Calculated properties

| Formula | Space group | Case | Theory | Incompressibility [GPa] |
|---|---|---|---|---|
| kesterite copper zinc germanium sulfide | - | - | r2SCAN | 83 |
| PtSeS | P3m1 | - | r2SCAN+rVV10 | 49 |
| dizirconium silicide | I4/mcm | - | PBE | 127 |
| LaMo2Si2C | P4/mmm | - | r2SCAN | 174 |
| double perovskite Sr2InTaO6 | - | - | r2SCAN | 161 |
| Mo4CuB3 | I4/mcm | no spin | r2SCAN | 298 |
| CsCuO | Cmcm | - | r2SCAN+rVV10 | 24 |
| AuGaO2 | I4_1/a | - | r2SCAN+rVV10 | 66 |